First-principles data

Q: What does r2SCAN+U give for Ba₂ScWO₆ (space group R3̄m)?
A: The max. atomic moment is 0.43 μ_B, the saturation magnetization is 0.00 T and the energy of the lowest non-ferromagnetic order relative to the ferromagnetic state is -4 meV per magnetic atom.

Q: What does r²SCAN give for NaC4N3 (space group P63/mmc) (no spin)?
A: The enthalpy of formation is 0.02 eV per atom.

Task: estimate the r²SCAN result for BaIn₂O₂S₂ (space group P6̄m2).
Answer: atomic volume 25.4 Å³ per atom

Q: What does GW (G0W0@r2SCAN) give for B₉O (space group C2/m) (start: r²SCAN)?
A: The computed VBM–CBM gap is 3.52 eV.

Q: What does r2SCAN+rVV10 give for TlCuBr2 (space group I-42d)?
A: The net magnetic moment μ is 0.00 μB/atom.

Task: estimate the GGA-PBE result for Nb₃PdH₃ (space group P4/mmm).
Answer: atomic volume 10.8 Å³ per atom

Q: What does r²SCAN give for LiHoO₂ (space group R3̄m)?
A: The enthalpy of formation is -3.12 eV per atom.

Q: What does r2SCAN+rVV10 give for Mo₃SeS₃ (space group R3̄)?
A: The enthalpy of formation is -0.75 eV per atom.

Q: What does r²SCAN give for Cr₂V₂N₅ (space group I4/mmm)?
A: The net magnetic moment μ is 0.10 μB/atom.

Q: What does r²SCAN give for Mn₂Fe₂Ge (space group I4/mmm)?
A: The computed VBM–CBM gap is 0.00 eV.

Q: What does r2SCAN+rVV10 give for KTi₂VO₆ (space group C2/m)?
A: The shear modulus μ is 29 GPa and the Young's modulus E is 78 GPa.

Task: estimate the r²SCAN result for NaPt₂Se₃ (space group P3̄m1).
Answer: net magnetic moment μ 0.00 μB/atom